DFT results

Compound	Case	Method	Remark	Result
RuO4 adsorbed on Ru(10-15)	-	RPBE//rev-vdW-DF2	the same calculation in rev-vdW-DF2 missed its lab check	energy of adsorption (negative = exothermic) -4.66 eV; formation energy E_f with respect to solid ruthenium and gaseous H2O and H2 1.32 eV
polar o-phase of Hf0.5Zr0.5O2 (Pca2_1) with Ge substituting 3.12% of the cations and 3.12% of the O sites left vacant without charge compensation	unstressed, one Zr16Hf15GeO62 SQS, uniform polarization inversion, polar → tetragonal → reversed polar	GGA-PBEsol	the same calculation in r2SCAN+rVV10 missed its lab check; real films switch at far lower fields	intrinsic coercive field from the maximum slope of the switching path, forward 12.5 MV/cm; intrinsic coercive field from max. dE/dP along the path, backward switching 7.0 MV/cm
the aqueous cleavage of the Si-F bond of Si(OSiH3)3-F (a cluster model of fluorinated SiO2) by NH3	3 further explicit waters, etchant at 1 mol/L, associative path	ωB97M-V/SMD//B3LYP-D4	this method missed its lab check; the change with temperature is unreliable	Gibbs energy of activation at 80 °C taken as the largest increase from the reactants or any preceding minimum 101.3 kJ mol⁻¹; decadic logarithm of the Eyring–Polanyi rate per bond in s⁻¹ at 80 °C with etchant at 1 mol dm⁻³ -2.1
the gas-phase dissociative ionization e⁻ + Te(SiMe3)Cl → Te(SiMe3) + Cl⁺ + 2 e⁻	-	CCSD(T)//ωB97X-D3(BJ)	not checked against measurements	0 K thermochemical limit for the reaction 15.46 eV
Σ3 (111)[1-10] symmetric tilt grain boundary in L12 Al3Sc	-	PBEsol + Landauer transport	the same calculation in r2SCAN missed its lab check on pure metals' clean boundaries	RA product 0.722 fΩ m²; mean electron reflection probability 28.3 %; Landauer–Büttiker conductance per unit area 0.3924 ×10¹⁵ S/m²
bond-cleaving attack of HF, accompanied by HCl, on the Si–N bond of the Si3N4 cluster model Si(NH2)3-NHSiH3 in water	associative route in 1 M pre-associated etchant with 3 extra explicit solvent waters	LC-ωPBE-D3(BJ)/SMD//B3LYP-D4	this method missed its lab check	complexation free energy at 25 °C (reactant complex minus separated reactants) -44.1 kJ mol⁻¹; first transition-state free energy referenced to the reactants at infinite separation (silicon–fluorine bond formation, 25 °C) -29.0 kJ mol⁻¹; ΔG of the first intermediate (adduct) vs. separated reactants at 25 °C -121.2 kJ mol⁻¹; ΔG of TS2 vs. separated reactants (Si–O formation, 25 °C) -60.7 kJ mol⁻¹; Gibbs free energy change from the separated reactants to the second intermediate, an adduct, at 25 °C -74.6 kJ mol⁻¹; ΔG(TS3, 2 H transfers) vs. separated reactants at 25 °C -75.0 kJ mol⁻¹
a-SiO2 with 4.1 surface OH sites per nm²	band of the torsion of OH bonded to Si (2 modes per cell) at the reacting site before the step O-H* + O-MoCl4* → (O)2MoCl3* + HCl (earlier: MoCl5 binds at O-H and loses Cl as HCl), A_cell = 1.5 nm²	rev-vdW-DF2	such values missed their lab check in r2SCAN+rVV10; one small patch, and a learned potential made the glass	harmonic band position averaged over modes with intensities as weights 424 cm-1
amorphous HfO2 with 6.7 OH per nm²	reaction [C2H3O2]* + HfCp2Me2 → Me* + [C2H3O2]Hf(C5H5)2Me* (HfCp2Me2 = bis(cyclopentadienyl)dimethylhafnium) at a full inhibitor layer of acetic acid (bound by AcOH + OH* → C2H3O2* + H2O; 6.7 per nm²), 1.19 nm² cell, gas at 10 Pa	transition-state theory on rev-vdW-DF2//r²SCAN+rVV10	not checked against measurements; from a constrained structure, not a true saddle; one patch of a glass that a learned potential made; the product can fall back, so it assumes a further step that takes 1 s; with estimated vibrations	common logarithm of the net per-site reaction rate in s⁻¹ at 150 °C, competition from other reactions ignored -28.6; common logarithm of the net per-site reaction rate in s⁻¹ at 250 °C, competition from other reactions ignored -26.1; common logarithm of the net per-site reaction rate in s⁻¹ at 350 °C, competition from other reactions ignored -24.5